Within PBEsol, scandium at the titanium position in tetragonal C2TiV [P4/mmm] (1 of 8 replaced) is found to have a density of states within about 0.4 eV of the Fermi level of 0.391 states/eV per atom.
When FePd3 (Pm-3m) is measured, the ordered moment is 2.86 μB (Cu3Au type, for Fe). Within WC, L12 FePd3 [Pm-3m] is found to have a density of states within about 0.4 eV of the Fermi level of 1.009 states/eV per atom, a spin polarisation near the Fermi level of -43.98 % and a largest spin moment on one atom of 3.385 μB.
Within PBE, a neutral Ta vacancy in ZrTaB2 [R-3m] (28-atom cell) is found to have a density of states within about 0.4 eV of the Fermi level of 0.400 states/eV per atom.
Within PBEsol, Ta substituting for Hf in C15 HfV2 [Fd-3m] (1 in 8) is found to have a density of states within about 0.4 eV of the Fermi level of 1.860 states/eV per atom.
Fe3PdPt3Ni5 [Pmmm] was studied in PBEsol, where its density of states within about 0.4 eV of the Fermi level equals 0.950 states/eV per atom, its spin polarisation near the Fermi level equals -50.11 % and its largest spin moment on one atom equals 3.064 μB.
Within PBE, orthorhombic CoGaMnNZn [Pmmm] is found to have a density of states within about 0.4 eV of the Fermi level of 0.755 states/eV per atom, a spin polarisation near the Fermi level of 11.29 %, a largest spin moment on one atom of 2.834 μB and an energy of mixing from Mn2CoGaN and Zn2CoGaN in the P4/mmm structure of 61.00 meV/atom.
Aluminum at the silicon position in hexagonal C2NbSi [P6_3mc] (1 of 8 replaced) was studied in r²SCAN, where its density of states within about 0.4 eV of the Fermi level equals 0.360 states/eV per atom.
hexagonal MnSe2TaTe2 [P-6m2] was studied in PBE (remark: not the ground state), where its density of states within about 0.4 eV of the Fermi level equals 0.540 states/eV per atom, its spin polarisation near the Fermi level equals 13.76 % and its largest spin moment on one atom equals 3.487 μB.
Within PBE, neutral titanium on the zirconium site in tetragonal N2TiZr [P4/mmm] (32 atoms per supercell) is found to have a density of states within about 0.4 eV of the Fermi level of 0.430 states/eV per atom.
Within revPBE, gallium at the platinum position in tetragonal IrPt4 [I4/m] (25% Ga doping) is found to have a density of states within about 0.4 eV of the Fermi level of 0.960 states/eV per atom.
Within LAK, LiFe6Si4 [R-3m] is found to have a density of states within about 0.4 eV of the Fermi level of 0.392 states/eV per atom, a spin polarisation near the Fermi level of -18.42 % and a largest spin moment on one atom of 2.424 μB.
rhombohedral GeSb2Te4 [R-3m] was studied in PBE, where its density of states within about 0.4 eV of the Fermi level equals 0.460 states/eV per atom.